Simulation summary

formula; case; method; remark; defect-induced initial-state Zn 2p CLS of a single atom at 2.0 Å from the centre of the defect [eV]; defect-induced initial-state O 1s CLS of a single atom at 2.0 Å from the centre of the defect [eV]; defect-induced ΔE_B(In 3d) (initial state, averaged over 2 atoms 2.7 Å from the defect center) [eV]; defect-induced initial-state O 1s CLS of a single atom at 2.9 Å from the centre of the defect [eV]; defect-induced initial-state O 1s CLS of a single atom at 3.0 Å from the centre of the defect [eV]; defect-induced initial-state O 1s CLS of a single atom at 3.1 Å from the centre of the defect [eV]
a-Al₂O₃/a-InGaZn₄O₇ stack; "O vacancy with added 2 H (charge +2; 0.1 Å into the amorphous Al2O3 from the interface; nearest its centre are H at 0.9 Å, H at 1.3 Å and Zn at 2.0 Å) in a stack"; PBEsol on HSE06 geometries; "atoms' shifts narrowly missed their lab check; one small model of the interface; includes a wider rearrangement of the stack; atoms move off their sites"; 1.03; 1.43; 0.39; 0.84; 0.40; 0.43